Simulation summary

Q: What does LDA on r2SCAN+rVV10 geometries give for the 180° domain boundary on (10-10) in wurtzite CdS (IDB* boundary on {10-10}, -3% equibiaxial strain ⊥ c) (remark: not checked against measurements)?
A: The domain wall energy is 151 mJ/m² and the domain-wall motion barrier per unit wall area is 278.1 mJ/m².

Q: What does rev-vdW-DF2 give for adsorbed BH on the (110) surface of molybdenum (periodic surface cell of 1.12 square nanometres) (remark: lies above a mixture of thinner and denser layers in rev-vdW-DF2)?
A: The mean energy of formation per adsorbate from BH3(g) and H2(g) at 2.7 per nm² is -1.92 eV and the mean energy of formation per adsorbate from BH3(g) and H2(g) at 15.2 per nm² is -1.81 eV.

Q: What does r2SCAN+rVV10 give for the reaction Ge-S + HF → Ge-F + H-S of one molecule with one Ge-S bond in GeS2 (amorphous) (activated complex for one scissile bond (2.35 Å, chosen for a low TS), attacked Ge center bound to 2 S, leaving-group S to 2 Ge at 83° to the scissile bond) (remark: a learned potential made the glass; the attacked bond doesn't fully break)?
A: The net Bader charge of the germanium atom under attack is 1.03 e, the Bader charge on the leaving S atom is -0.74 e, the q_Bader(F of the molecule) is -0.74 e and the atoms-in-molecules (AIM) net charge of the transferred hydrogen is 0.51 e.

Q: What does r2SCAN give for a single interstitial La atom in a-SiO2 (charge q = +1, average of all cells) (remark: a learned potential made the glass)?
A: The Bader atomic charge of La at the migration starting point is 2.25 e, the M_tot at the migration IS is 0 μ_B, the shortest interatomic distance to La in the initial state of migration is 2.11 Å and the host strain energy at the start of the migration path is 8.89 eV.

Task: estimate the PBEsol result for perovskite GdScO3 (stress-free, space group Pnma, pseudocubic axes a ≤ b ≤ c, single domain at 0 K and fixed strain).
Answer: εs along a 24.2, total (electronic + ionic) dielectric constant along b 24.2 and static permittivity parallel to the c axis 28.4

Task: estimate the r2SCAN+rVV10 result for polar orthorhombic ZrO2 (space group 29) with cation-site Y at 6.25% and compensating O vacancies on 1.56% of the O sublattice ((111) film, equibiaxial strain 0%, one SQS realization, cell contents Zr30Y2O63) (remark: not checked against measurements).
Answer: tr(ε^S)/3 (static, relative) 25.3, static dielectric constant perpendicular to the film plane at constant strain 25.1, mean optical dielectric constant 4.97, clamped static relative permittivity along a (long axis) 21.2, ε22^S (static) 26.4 and polar-axis (c) static dielectric constant, strain-clamped 28.3

Task: estimate the r2SCAN result for an In atom (with a share of the trapped electrons; neighbours O at 2.18, 2.22, 2.32 and 2.38 Å; nearest metal Zn at 2.67 Å; 1.62 Å from the defect) at an O vacancy holding one H (charge -1; as H on metal; the missing O was bonded to 3 Ga; nearest metals In at 1.6 Å, Zn at 1.7 Å, In at 2.6 Å, Ga at 2.7 Å and Zn at 3.9 Å) in amorphous In-Ga-Zn oxide (In:Ga:Zn = 1:2:1) (remark: not checked against measurements; a learned potential made the glass; metals trap two of the electrons, and in HSE06 such forms are almost never as stable as charge +1; without the cell's charged background, about 0.2 eV higher per unit of positive charge; with the core hole its sign may differ).
Answer: initial-state ΔBE(In 1s) vs. the In mean in the defect-free film 0.21 eV and initial-state In 1s core-level binding energy shift relative to the same atom in the defect-free structure 0.30 eV

Task: estimate the rev-vdW-DF2 result for an ordered monolayer of the thiol C10H5F17S (R-SH → RS* + ½ H2, R = 1H,1H,2H,2H-perfluorodecyl) on bare W(110) (3.54 molecules per nm², 1 per cell) (remark: this kind of calculation missed its lab check; such changes were mostly too negative).
Answer: ΔWF upon coating -0.07 eV

Task: estimate the transition-state theory on CCSD(T)//PBE0-D3(BJ) result for the gas-phase reaction SnH3(NMe2) → SnH2 + HNMe2 (remark: not checked against measurements).
Answer: log10 k∞ (s⁻¹) at 200 °C -6.9, log10 k∞ (s⁻¹) at 300 °C -3.4 and log10 k∞ (s⁻¹) at 400 °C -0.9

Task: estimate the optB88-vdW//rev-vdW-DF2 result for the reaction CH3Br* → CH3* + Br* on Al-terminated Al3Ti(110) (remark: the same calculation in rev-vdW-DF2 missed its lab check).
Answer: activation energy from the adsorbed reactant 0.57 eV and ETS − E(gas-phase reactant) 0.17 eV

Task: estimate the PBE0-D3(BJ) on r2SCAN+rVV10 geometries result for one H2O molecule in amorphous SiO_x network with stoichiometry x = 1.5 (represented by Si44O66) (lowest-energy solute site in one amorphous cell, centred 2.61 Å from the nearest atom of the solute-free host, minimum solute–host separation r(H–O) = 1.98 Å) (remark: not checked against measurements; the glass is a bond-switching model).
Answer: ΔE_sol (free gas → dissolved state, negative if exothermic) -0.55 eV

Task: estimate the r2SCAN result for a Ga atom (bonded to 5 O at 1.81 to 2.12 Å) in a-InGaO (In:Ga = 3:1) (quenched sample no. 1, free of defects) (remark: such values missed their lab check; a learned potential made the glass; the sign means little, as η is near 1).
Answer: ⁷¹Ga NMR quadrupolar coupling parameter C_Q -19.5 MHz and EFG asymmetry parameter η 0.90

Task: estimate the r2SCAN result for an nitrogen vacancy in an O-rich TaN(001)/a-SiO2/TaN(001) stack (4.0 additional O per nm²) (within the electrode, d = 4.4 Å from interface 1, site with 6 Ta bonds, 8.0×10¹³ cm^-2) (remark: one site in one model; only its sign was checked against measurements).
Answer: Δφbn (positive if EWF rises) -0.15 eV

Task: estimate the HSE06 on r2SCAN geometries result for a Zn atom (bonded to 4 O at 1.89 to 2.10 Å) in underdense amorphous InGaZnO4 of density 5.53 g/cm³ (quenched sample no. 7, free of defects) (remark: such values missed their lab check; a learned potential made the glass).
Answer: C_Q(⁶⁷Zn) -20.1 MHz

Task: estimate the r2SCAN+rVV10 result for a free-standing (110) slab of polar orthorhombic (Pca21) Hf0.5Zr0.5O2 with 8 cation layers ([001] polar axis, Hf and Zr on alternating atomic planes, H2O adsorbed on both surfaces at 5 per 37 Å² each) (remark: not checked against measurements).
Answer: E − E_ref (ref.: bulk monoclinic P21/c with isolated H2O at 0 K) -235.3 meV per cation and polymorph energy of the bulk from which the slab was cut, measured from the monoclinic (P21/c) bulk 39.3 meV per cation

Q: What does ωB97M-V//ωB97X-D3(BJ) give for gaseous CdCl2 (name: cadmium dichloride)?
A: The Cd 5s weight in the excess-electron MO of the relaxed anion is 58 %, the Cl 3p weight in the excess-electron MO of the relaxed anion is 23 %, the share of the attached electron's orbital in the relaxed anion not accounted for by the isolated atoms' occupied shells is 16 % and the root-mean-square orbital radius r_rms of the excess electron (relaxed anion) is 2.2 Å.

Q: What does r2SCAN+rVV10 give for W on an inner site of N in free-standing monolayer WSi2N4 (remark: such values missed their lab check)?
A: The (+1/0) level relative to the valence band maximum is 0.19 eV, the (+1/0) level's depth below the conduction band minimum is 2.05 eV, the ε(+1/0) vs. vacuum is -5.02 eV, the (0/−1) level relative to the valence band maximum is 1.62 eV, the (0/−1) level's depth below the conduction band minimum is 0.62 eV and the ε(0/-1) vs. vacuum is -3.60 eV.

Q: What does LAK on r2SCAN+rVV10 geometries give for 2H-MoS2 (space group P63/mmc) doped with 2.3×10²¹ cm⁻³ tantalum occupying 12.5% of the molybdenum sites (layered bulk, neutral dopants in a periodic supercell, undoped r2SCAN+rVV10 lattice parameters, without SOC) (remark: not checked against measurements)?
A: The EV − EF (undoped host with the same number of holes in jellium) is 0.716 eV.

Q: What does rev-vdW-DF2 give for the band of the Hf-N stretch of N bonded to two C and Hf (mixed with the rock of CH3 bonded to C; skeletal bend at N bonded to two C and Hf; the higher in wavenumber of 2 such; one mode per cell) at the reacting site before the step O-H* + O-Hf(NEtMe)3* → (O)2Hf(NEtMe)2* + HNEtMe (earlier: Hf(NEtMe)4 binds at O-H and loses NEtMe as HNEtMe) on a-SiO2 terminated by OH at an areal density of 4.1 nm⁻² (slab model with a cell area of 1.5 nm²) (remark: not checked against measurements; one small patch, and a learned potential made the glass)?
A: The IR intensity per cell with the field normal to the surface is 13 km/mol.

Task: estimate the dielectric-dependent range-separated hybrid r2SCAN result for free-standing 2H-WS2 monolayer with an adsorbed Mo atom (remark: the same atoms are lower as another defect; a charge is only barely stable; such values missed their lab check).
Answer: (0/−1) level relative to the valence band maximum 2.92 eV, (0/−1) level's depth below the conduction band minimum 0.00 eV and ε(0/-1) vs. vacuum -3.51 eV

Task: estimate the DD-RSH-CAM result for the Ir_Ga defect in gallium(III) arsenide (remark: spin-orbit coupling matters here, and is left out; less sure for a partly filled d or f shell; a charge may not be stable).
Answer: (+2/+1) level relative to the valence band maximum 0.08 eV, (+2/+1) level's depth below the conduction band minimum 1.49 eV, (−1/−2) level relative to the valence band maximum 1.44 eV and (−1/−2) level's depth below the conduction band minimum 0.13 eV

Q: What does B3LYP-D4/C-PCM with 12 explicit outer waters give for aqueous [Ni(OH)3(H2O)3]⁻ (octahedral, triplet)?
A: The average nickel–hydroxide bond distance is 2.067 Å, the mean bond length ⟨Ni–Ow⟩ is 2.168 Å, the avg. no. of H-bonds donated to outer H₂O is 7.5 and the average number of solute–outer water hydrogen bonds with the solute as acceptor is 6.5.

Q: What does r2SCAN give for face-centred cubic copper with a clean, flat (111) surface (1×1 lateral periodicity) (remark: not checked against measurements)?
A: The fraction of electron reflection that is interband is 0.00.

Task: estimate the r2SCAN+rVV10 on r2SCAN geometries result for an extra Mo atom in amorphous AlN (charge +3, Fermi level at mid-gap, mean over cells' lowest sites) (remark: not checked against measurements; a learned potential made the glass).
Answer: heat of solution relative to bulk Mo 4.29 eV and formation energy with μ_Mo set to the energy of an isolated Mo atom -1.69 eV